DFT results

crystal & symmetry & case & functional & remark & result \\
\hline
orthorhombic perovskite lanthanum yttriate & - & - & TASK & - & theoretical VBM–CBM gap 5.77 eV \\
monoclinic BRbS$_3$ & P2$_1$/c & substitutional Ba on the Rb site (Ba$_{\mathrm{Rb}}$), 1-in-8 replacement & r2SCAN+rVV10 & doubtful: it includes the strain energy of another functional's geometry & energy of substitution -0.94 eV \\
Zr4Ti2Ge3 & Amm2 & - & AM05 & doubtful: it includes the strain energy of another functional's geometry & formation enthalpy -0.63 eV per atom \\
C15 CeNi$_2$ & - & - & HSE12s & - & DOS near E$_F$ (about ±0.4 eV) 1.103 states/eV per atom \\